Calculated properties

r²SCAN run on TlCu4Se3 (space group P4/mmm), r2SCAN structure finished: ρ₀λ product along a (constant mean free path approximation) = 23.3 ×10⁻¹⁶ Ω m², c-axis ρ₀λ figure of merit in the constant-mean-free-path approximation = 123 ×10⁻¹⁶ Ω m², ratio λ/⟨σ⟩ of mean free path to direction-averaged conductivity (constant λ) = 31.9 ×10⁻¹⁶ Ω m²
r²SCAN run on Ga2O3 (amorphous), O atom (bonded to 3 Ga; 2.59 Å from the defect) at interstitial H (charge -1; as H on metal; nearest metals Ga at 1.5 Å, Ga at 1.9 Å, Ga at 2.9 Å, Ga at 3.2 Å and Ga at 3.3 Å) (remark: such values missed their lab check; a learned potential made the glass; usually not the lowest form at this charge) finished: C_Q(¹⁷O) = 5.34 MHz, electric field gradient asymmetry parameter = 0.51
r2SCAN+rVV10 run on one Mn atom on free-standing monolayer GaS with one S vacancy in the upper face, where it lands from above, in a periodic sheet of 63 atoms finished: highest occupied eigenvalue aligned to the electrostatic vacuum potential on the atom's side = -5.43 eV, ε_LUMO relative to E_vac on the atom's side = -3.75 eV
HSE06 on r2SCAN geometries run on amorphous In-Zn oxide (In:Zn = 1:1), Zn atom (bonded to 4 O; 3.00 Å from the defect) at an O vacancy (charge 0; the missing O was bonded to 3 In; nearest metals In at 1.8 Å, In at 1.9 Å, In at 2.7 Å, Zn at 3.0 Å and Zn at 3.3 Å) (remark: such values missed their lab check; a learned potential made the glass) finished: ⁶⁷Zn NMR quadrupolar coupling parameter C_Q = 24.1 MHz
HSE06+rVV10 on r2SCAN+rVV10 geometries run on one Cr atom on free-standing graphene with a four-atom hole (one C and its three neighbours) whose 6 rim atoms each carry one H (remark: the same calculation in r2SCAN+rVV10 missed its lab check; a lower path may be missing; may not be converged) finished: energy at the penetration transition state, referenced to the free atom = -0.90 eV, transition-state energy for passing through the sheet, relative to an adatom on the pristine sheet = -0.65 eV
RPBE//rev-vdW-DF2 run on Mo(HCl)(NH)Cl3/β-Mo2N(001) (mixed Mo/N termination) (remark: the same calculation in rev-vdW-DF2 missed its lab check) finished: energy of formation from Mo(s), HCl(g), NH3(g) and H2(g) = -3.63 eV
ωB97M(2)//PBE0-D3(BJ) run on the gas-phase reaction ZnHI → Zn + HI (remark: not checked against measurements) finished: enthalpy change of the reaction at 298 K = 137.1 kJ/mol
HSE06 run on epitaxial Al0.25Ga0.75N constrained to the in-plane lattice of its GaN(0001) substrate, N atom (bonded to 1 H at 1.00 Å and 3 Ga at 1.95 to 1.96 Å; bonded to the added H; 1.2 Å into the GaN from the interface at the N face (000-1) of GaN) at interstitial H (charge +1; 0.2 Å into the GaN from the interface at the N face (000-1) of GaN) in a stack (remark: one small model of the interface; the alloy is an ordered stand-in) finished: nitrogen partial atomic charge (IAO scheme, ground state) = -0.79 e
PBE0-D3(BJ)/SMD//B3LYP-D4 run on Si-Si scission by HF2⁻(aq) (Si model cluster: Si(OH)F2-SiH3), 3 further explicit waters, etchant at 1 mol/L, associative path (remark: this method missed its lab check) finished: largest free energy barrier at 25 °C measured from the reactants or any preceding minimum = 61.4 kJ/mol, log10 of the Eyring rate constant per bond (s⁻¹) at 25 °C and 1 M etchant = 2.0
r2SCAN ΔSCF on r2SCAN+rVV10 geometries run on F-terminated Si(100)-(2×1) (one F per dimer atom), C atom (bonded to H, N and C; one of 2 alike) of intact adsorbed pyridine, coverage 0.85 per nm² (remark: not checked against measurements; at best metastable, as a reacted form is lower; less sure, as electrons probably drifted into a level that the hole pulls down) finished: core-level C 1s binding-energy shift (relative to C bonded to H, N and C in gaseous pyridine) = 0.81 eV, final-state (screening) part of the C 1s shift (relative to C bonded to H, N and C in gaseous pyridine) = -2.18 eV
ωB97M-V/C-PCM//B3LYP-D4 run on In-P bond oxidation by H2O2 + H3O⁺ (aqueous, In(OH)2(H2O)-PH2 cluster as a model for InP), 3 further explicit waters, etchant at 1 mol/L, its parts already together, multistep oxidation (remark: this method missed its lab check; includes the metal's uptake of water; the metal may hold too few waters) finished: free energy of the pre-reaction complex with respect to the isolated reactants at 25 °C = -64.7 kJ/mol, Gibbs energy of the first intermediate relative to the separated reactants (with the bond whole and no new group other than water on the metal after the oxidant has split, 25 °C) = -381.1 kJ/mol, Gibbs energy of the second intermediate relative to the separated reactants (with the bond whole and a new group other than water on the metal after the oxidant has split, 25 °C) = -377.0 kJ/mol, TS3 free energy referenced to the free reactants (In-O bond making, 25 °C) = -370.6 kJ/mol, Gibbs energy of the third intermediate relative to the separated reactants (with the bond whole and a new group other than water on the metal after the oxidant has split, 25 °C) = -387.6 kJ/mol, TS4 Gibbs energy ΔG referenced to the separate reactants at 25 °C (In–P bond rupture) = -353.1 kJ/mol
optB88-vdW//rev-vdW-DF2 run on Mo(C2H5)I3* → Mo(C2H4)I3* + H* on Mo(110) (remark: this method puts whole depositions too far uphill) finished: surface reaction energy ΔE, each adsorbate in its own cell = -0.60 eV
RPBE//PBE0-D3(BJ) run on gas-phase reaction Al(dmap)Cl2 → Al(dmap)Cl + Cl, dmap: 1-dimethylamino-2-propoxide (remark: not checked against measurements) finished: molar reaction enthalpy at 298 K = 475.4 kJ/mol
B2GP-PLYP-D3(BJ)//ωB97X-D3(BJ) run on the gas-phase dissociation SiMe2(CF3) → SiMe(CF3) + CH3 (remark: not checked against measurements) finished: bond dissociation energy at 0 K = 2.71 eV
r²SCAN run on GaNiZr (space group P-62m, no. 189) (remark: not checked against measurements; the phonons aren't converged; the lattice has imaginary phonons at 295 K in one or more functionals) finished: ρ₀λ product along a (constant mean free path approximation) = 223 ×10⁻¹⁶ Ω m², c-axis ρ₀λ figure of merit in the constant-mean-free-path approximation = 9.07 ×10⁻¹⁶ Ω m², product of bulk resistivity and electron mean free path, averaged over current directions, with constant mean free path = 25.2 ×10⁻¹⁶ Ω m²
rev-vdW-DF2 run on adlayer of MoCp on Si-terminated hexagonal MoSi2(10-11), 1.78 nm² cell (remark: the surface itself rearranges) finished: work function at a coverage of 3.4 per nm² = 3.69 eV, q_Bader per adsorbate (average, 3.4 nm⁻²) = 0.16 e, work function at a coverage of 4.5 per nm² = 3.42 eV, q_Bader per adsorbate (average, 4.5 nm⁻²) = 0.11 e
harmonic transition-state theory on RPBE//rev-vdW-DF2 run on HCHO* → CH2* + O* on W(110) finished: log₁₀ of the forward rate constant kf (s⁻¹) at 200 °C = 10.2, log₁₀ of the forward rate constant kf (s⁻¹) at 300 °C = 10.7, log₁₀ of the forward rate constant kf (s⁻¹) at 400 °C = 11.1, log₁₀(k_−1/s⁻¹), reverse step, per site with θ = 1 for each reacting adsorbate, T = 300 °C = -4.3, log10 of the reaction probability per gas-surface collision at 300 °C = 0.0
DD-RSH-CAM run on AlSb, Co_i (remark: a lower state may be missing; a further charge may be stable; this method missed its lab check) finished: highest stable charge state = 1 e, lowest stable charge state q = 0.00 e
ωB97M-V//ωB97X-D3(BJ) run on gas-phase ion-pair formation e⁻ + SbH2(vinyl) → SbH2⁻ + C2H3⁺ + e⁻ (remark: not checked against measurements) finished: 0 K thermochemical threshold energy = 9.86 eV
r2SCAN with HSE06 band edges + a polaron self-interaction correction run on Al7InN8 (space group Cm, no. 8), Na_In, an ordered alloy, with the pure elements as reservoirs (remark: not checked against measurements) finished: formation energy with the Fermi level at midgap = 2.95 eV, most stable charge state with the Fermi level at midgap = -1 e
r²SCAN run on full-Heusler SnTiNi2, r2SCAN structure (remark: the lattice has imaginary phonons at 295 K in one or more functionals) finished: ⟨vF⟩ = 3.72 ×10⁵ m/s
transition-state theory on HSE06-D3(BJ)//r2SCAN+rVV10 (no better than guessing on published processes) run on Si(100)-(2×1), with one H on each dimer atom versus amorphous Si3N4 with 4.3 NH2 and 4.3 NH per nm², initial uptake of SiH2I2 with no inhibitor, precursor at 10 Pa (remark: r2SCAN+rVV10 missed its lab check on sticking probabilities; first steps on ideal surfaces, not a film's selectivity; one patch of a glass that a learned potential made; the limits are for a further step that takes 1 s or no time; the slab has a lower form; this approach missed its lab check on selectivity; uptake on H-terminated Si is rough) finished: decadic logarithm of the rate of uptake on H-terminated Si normalised to that on Si3N4 (lower bound, 250 °C) = -13.7, decadic logarithm of the rate of uptake on H-terminated Si normalised to that on Si3N4 (lower bound, 400 °C) = -11.1, decadic logarithm of the rate of uptake on H-terminated Si normalised to that on Si3N4 (lower bound, 550 °C) = -8.8, upper bound of log₁₀ of the uptake rate on hydrogen-terminated silicon relative to Si3N4 at 250 °C = -11.8, upper bound of log₁₀ of the uptake rate on hydrogen-terminated silicon relative to Si3N4 at 400 °C = -9.6, upper bound of log₁₀ of the uptake rate on hydrogen-terminated silicon relative to Si3N4 at 550 °C = -7.6
PBEsol run on α-cristobalite SiO2(101) with 4.9 single silanols per nm², band of the Hf-O stretch of OH bonded to Hf (one mode per cell) at the reacting site after the step Hf-O-H* + SiH3(NiPr2) → Hf-O-SiH3* + HNiPr2 (earlier: HfCl4 binds at O-H and loses Cl as HCl, then H2O replaces the grafted group's Cl with OH, releasing HCl (three times)), 1.6 nm² cell (remark: such values missed their lab check in r2SCAN+rVV10; the product may have lower forms; less sure, as it couples to atoms that were held) finished: ω_harm = 530 1/cm
LAK on r2SCAN geometries run on a-InGaZnO4 (low density, 4.75 g/cc), O atom (bonded to 4 Zn; 3.66 Å from the defect) at an O vacancy holding one H (charge -1; as H on metal; the missing O was bonded to 1 In and 3 Zn; nearest metals Zn at 1.7 Å, In at 2.0 Å, Zn at 2.3 Å, Zn at 3.1 Å and Zn at 3.2 Å) (remark: such values missed their lab check; a learned potential made the glass; it may ionize in a larger cell; metals trap two of the electrons, and in HSE06 such forms are almost never as stable as charge +1) finished: C_Q(¹⁷O) = -2.51 MHz
r2SCAN + T-matrix and Boltzmann transport run on MgO, Y_Mg, charge +1, no free-carrier scattering, 1e20 defects/cm³ (remark: this method missed its lab check on dopants that give free carriers; the defect's scattering is probably a little low) finished: 300 K lattice thermal conductivity with phonon MFPs boundary-limited to 20 nm = 16.0 W/m-K, 300 K lattice thermal conductivity with phonon MFPs boundary-limited to 100 nm = 24.2 W/m-K, 300 K lattice thermal conductivity with phonon MFPs boundary-limited to 1000 nm = 32.0 W/m-K
PBEsol ΔSCF on r2SCAN geometries run on GaN, (P_N + F_N) complex, charge +2, atom: Ga with 2 N at 1.87 Å, 1 P at 2.18 Å and 1 F at 2.24 Å, 2.2 Å from the defect (remark: such values missed their lab check, which had only other elements) finished: change in gallium 2p binding energy from its perfect-crystal value = 1.35 eV
HSE06 run on Ir3ScB4 (space group P63/m, no. 176), r2SCAN structure finished: areal ballistic conductance for transport normal to the (0001) plane = 0.144 ×10¹⁵ S/m², areal ballistic conductance for transport normal to the (10-10) plane = 0.113 ×10¹⁵ S/m², areal ballistic conductance for transport normal to the (11-20) plane = 0.113 ×10¹⁵ S/m², areal ballistic conductance for transport normal to the (10-11) plane = 0.136 ×10¹⁵ S/m²
PBEsol (partly with r2SCAN force constants) + T-matrix and Boltzmann transport run on C (space group Fd-3m), Mg on C's site, charge -2, no free-carrier scattering, 1e20 defects/cm³ (remark: the same calculation in r2SCAN missed its lab check on dopants that give free carriers; from a small supercell, whose images affect the defect strongly) finished: average rate of phonon scattering by defects at 4 THz from bond-stiffness changes alone = 0.50 ns⁻¹, average rate of phonon scattering by defects at 6 THz from bond-stiffness changes alone = 2.9 ns⁻¹, average rate of phonon scattering by defects at 8 THz from bond-stiffness changes alone = 13 ns⁻¹, average rate of phonon scattering by defects at 12 THz from bond-stiffness changes alone = 320 ns⁻¹, average rate of phonon scattering by defects at 16 THz from bond-stiffness changes alone = 180 ns⁻¹, average rate of phonon scattering by defects at 24 THz from bond-stiffness changes alone = 100 ns⁻¹
PBEsol on r2SCAN+rVV10 geometries run on Nb impurity replacing Zr at the 180° DW on (010) in the polar o-phase (Pca2_1) of ZrO2, with the tetragonal pattern reversed and the polar layers in register, which is locally Pbca, charge +1, defect at (0, 0, 0) of the non-polar parent's cell, one defect per 54 Å² of wall (remark: not checked against measurements; uncorrected for its images' field, which can attract the wall) finished: defect-to-DW binding energy (positive means attraction) = -0.005 eV, abs(ΔE) between the two domains = 0.000 eV
r²SCAN run on hydrogen interstitial (H_i) in amorphous In-Zn oxide with In:Zn = 1:3, 153-atom sample no. 3 (remark: a learned potential made the glass; not checked against measurements; the RPA puts such levels lower in energy; the trap may ionise in a larger cell) finished: depth of the thermodynamic transition level ε(+1/-1) below the CBM, using the most stable site for each charge = -1.34 eV
ωB97X-D3(BJ) run on the gas-phase protolysis RhCp(CO)2 + N2H4 → Rh(NH2NH)(CO)2 + CpH finished: ΔS‡(298 K, 1 bar) relative to separated reactants on the singlet surface = -163.8 J/(mol K), zero-point vibrational energy contribution to the enthalpy of activation from separated reactants along the singlet path = -5.6 kJ/mol
r2SCAN+rVV10 run on wurtzite AlN:B with 16.7% cation substitution and B columns running along the c axis, stress-free, Al40B8N48 cell finished: unit-cell volume per cation site = 19.06 Å3, lattice constant ratio (c/a) = 1.596, ū (cell-averaged internal parameter) = 0.3830